K2AuCuSe2 in C2/m, no. 12 / GGA-PBEsol (remark: without LO-TO splitting) / maximum zone-center phonon frequency (no LO-TO splitting): 318 cm⁻¹
Ga4P3Bi in P-43m, no. 215 / DFT-LDA / theoretical band gap: 0.0 eV
ScMn5 in F-43m, no. 216 / PET-OMat-S (machine-learned potential) (remark: not the ground state) / formation energy from the elements: 0.0 eV/atom
Y2RhAgAl4 in Amm2 / MS2 (remark: doubtful: it includes the strain energy of another functional's geometry) / formation energy from the elements: -0.6 eV/atom
Hf2Pt2ZnHg in C2/m / SevenNet-l3i5 (machine-learned potential) / lowest zone-center optical phonon frequency (negative if imaginary): 39.35 cm⁻¹
TiBrCl2 in P1, no. 1 / rVV10 / net magnetization: 0.2 μB/atom
Mg2HfO4 in C2/m / HSE / theoretical band gap: 5.6 eV
Al2Ga2S5Se in C2, no. 5 / SevenNet-l3i5 (machine-learned potential) / bulk modulus B: 87 GPa